Calculated properties

Calculations on calcium yttrium selenide (Ca6YSe8) (Fm-3m) with r²SCAN+rVV10 yield an abs. cross section per particle volume (small sphere in water, 400–700 nm) of 0.30 μm²/μm³ and an abs. cross section per particle volume (small sphere in water, 700–1350 nm) of 6.5 μm²/μm³.